Computed values

* Mg₄ZrAg₅ in P4/mmm, -1% biaxial strain parallel to (110): r2SCAN lattice parameter along the a axis 3.170 Å, length of lattice vector c 17.99 Å, theoretical density 6.686 g/cm3, mean distance to the closest neighbouring atom 2.839 Å, minimum first-shell coordination distance d_min of Ag 2.819 Å, largest Ag–ligand distance in the first coordination shell 3.497 Å
* WMn4Al in F-43m: PBEsol lattice parameter along the a axis 6.573 Å, theoretical density 10.07 g/cm3, mean distance to the closest neighbouring atom 2.442 Å